First-principles data

Cs2Cu3InF12 in C2/m was studied in DFT-r2SCAN, where its nearest neighbours (Cu–F) equals 1.90 Å, its nearest neighbours (In–F) equals 2.04 Å and its nearest neighbours (Cs–F) equals 3.03 Å.
Within DFT-r2SCAN, YNi$_2$Al$_2$ in I4/mmm is found to have a nearest neighbours (Ni–Al) of 2.37 Å and a nearest neighbours (Y–Al) of 3.10 Å.